Computed values

We ran r²SCAN on monoclinic Bi2Zr3LuLa4Sb2 (C2) and found that its ΔEf is -0.82 eV/atom. We ran SevenNet-l3i5 (machine-learned potential) on scheelite-type WPbO4 (+1% [001] uniaxial strain, lateral dimensions fixed) and found that its strain energy is 0.409 meV atom⁻¹ and its tension-positive uniaxial stress is 0.820 GPa.